First-principles data

- WMoS4 [Pm], +1% biaxial strain in the (001) plane: PBE+D3(BJ) hole mass (harmonic mean over directions) 0.629 m_e, energy relative to the unstrained cell 2.903 meV/atom, mean in-plane stress, positive in tension 2.816 GPa
- tetragonal Li2PbGeS4 [I-4], -2% biaxial strain parallel to (001): HSE computed smallest direct gap 2.539 eV